Simulation summary

Measurements on unstrained FeCO3 (calcite type, R-3c) find an ordered moment of 5 μB (for Fe, neutron diffraction). DFT (LDA) predicts that siderite (FeCO3) [R-3c] (+1.6% biaxial strain in the (0001) plane, other dimensions held) has a DOS near E$_{F}$ (about ±0.2 eV) of 1.060 states/eV per atom, a DOS spin polarization near E$_{F}$ of -100 % and a maximum local spin moment of 3.569 μ_B.